Calculated properties

C9H13NO3 (P21); HSE06; calculated least direct gap: 4.63 eV; calculated band gap with spin-orbit coupling: 4.60 eV